Simulation summary

orthorhombic Mg4Ce2PtCu in Amm2, shear strain of +2.25% between the [100] and [010] directions by PBEsol → average distance from each atom to its closest neighbor 2.786 Å, shortest Ce–neighbor distance in the first coordination shell 2.895 Å, first-shell Ce bond distance (max.) 3.432 Å
BeTe in F-43m, +2.4% uniaxial strain along [110] by HSE06 → theoretical density 5.014 g/cm3, average distance from each atom to its closest neighbor 2.438 Å, shortest Be–neighbor distance in the first coordination shell 2.438 Å, first-shell Be bond distance (max.) 2.461 Å, mean lateral strain ε_lat -0.478 % [experiment: unstrained BeTe (zincblende, F-43m): density = 5.09 g/cm³ (calculated density)]